Computed values

Q: What does r2SCAN+rVV10 give for Sr3Cd3Sb4 [I-43d] (remark: without LO-TO splitting)?
A: The highest-frequency Γ mode without LO–TO splitting is 157 cm⁻¹.

Task: estimate the HSE06 result for SrGa2N2 [R-3m].
Answer: enthalpy of formation -0.45 eV per atom

Task: estimate the PBEsol result for SbSeS [P3m1].
Answer: crystallographic density D_x 5.35 g/cm3 and density of states at the Fermi energy 0.54 per eV per atom

Task: estimate the r²SCAN result for alpha-NaVO3 [C2/c].
Answer: static k value 6.6
Experiment gives it a static permittivity of 17 (α, single crystal, along Z).

Q: What does PBEsol, harmonic give for KTb2CuS4 [Cmcm]?
A: The copper mean force constant ⟨F⟩ calculated with PBEsol is 73 N/m.

Q: What does r²SCAN give for Nb5Mo4Pd [P4/mmm] (wavelength: 633, thickness: 10)?
A: The average 700–1350 nm optical absorption per particle volume for a small spherical nanoparticle in water is 3.0 μm² per μm³ and the imaginary part of the interband dielectric function averaged over 800–2500 nm is 64.2.

Q: What does r2SCAN+rVV10 give for BaAg2Se2 [I41/amd]?
A: The enthalpy of formation is -0.99 eV per atom.

Task: estimate the r²SCAN result for TiNbH4 [P4/mmm].
Answer: net magnetic moment μ 0.00 Bohr magnetons per atom

Task: estimate the PBEsol result for CaThB4C4 [P4/m].
Answer: net magnetic moment μ 0.00 Bohr magnetons per atom

Task: estimate the r²SCAN result for Ba2PbZrO6 [R32].
Answer: static k value 32.5

Task: estimate the r2SCAN+U result for Cs2NiVI6 [Fm-3m].
Answer: electron effective mass in the lightest direction 1.31 m0, m*_e along the heaviest axis 1.31 m0, electron density-of-states effective mass 1.55 m0, splitting between the lowest and next conduction bands at the conduction band minimum 0.31 eV, closest approach in energy of the next band to the lowest conduction band in the vicinity of the CBM 0.21 eV and absolute CBM offset between spin channels 0.76 eV

Task: estimate the r2SCAN+rVV10 result for NiZrTe5 [Cmcm].
Answer: degree of current spin polarization (negative when minority-spin dominated) 0.0 %, square root of the Fermi-surface average of v_F² 5.48 10⁵ m/s, minimum plasma energy ħω_p over all directions 2.35 eV, ρλ 24.7 10⁻¹⁶ Ω m², ρ × λ (best axis) 15.1 10⁻¹⁶ Ω m² and highest ρλ among the transport axes 48.6 10⁻¹⁶ Ω m²

Task: estimate the r2SCAN+rVV10 result for Na8Ni3Ga4 [P4/nmm].
Answer: crystallographic density D_x 2.75 g/cm3, energy relative to competing phases 77 meV atom⁻¹ and density of states at the Fermi energy 0.43 per eV per atom

Task: estimate the r²SCAN result for CaN2 [I4/mmm].
Answer: highest zone-centre vibrational wavenumber excluding the longitudinal-optical (LO) shift 1525 cm⁻¹, lowest optic-mode frequency ω_opt,min 246 cm⁻¹ and r.m.s. frequency √⟨ω²⟩ of the vibrational modes 549 cm⁻¹

Task: estimate the r2SCAN+rVV10 result for SrSb2O2S2 [P-1].
Answer: net magnetic moment μ 0.00 Bohr magnetons per atom

Q: What does DD-r2SCANH with spin-orbit coupling give for MgZn2N2 [P-3m1]?
A: The bandgap difference (lowest direct − fundamental, DD-r2SCANH) is 0.00 eV.

Task: estimate the PBEsol result for LiSc(CN2)2 [C2/m].
Answer: theoretical lowest direct bandgap 2.68 eV

Task: estimate the r2SCAN+rVV10 result for Rb2Lu2HfO6 [C2/m].
Answer: enthalpy of formation -3.25 eV per atom

Task: estimate the GW (G0W0 from r2SCAN) result for RbHTeO3 [P1].
Answer: theoretical VBM–CBM gap 6.26 eV

Task: estimate the r2SCAN+rVV10 result for PbSn2S3 [I4/mmm].
Answer: net magnetic moment μ 0.00 Bohr magnetons per atom

Q: What does HSE06 give for NaBaLaCl6 [P3]?
A: The theoretical VBM–CBM gap is 6.11 eV.

Task: estimate the HSE06 result for ZnWN2 [R3m].
Answer: theoretical VBM–CBM gap 0.66 eV

Task: estimate the r2SCAN, of the electrons alone, at long wavelengths result for Cs2AgClF8 [Immm].
Answer: refractive index n 1.608 and Δn 0.267

Q: What does r²SCAN give for CuMg2TaO5 [Cm]?
A: The crystallographic density D_x is 6.09 g/cm3 and the cohesive energy is 5.88 eV per atom.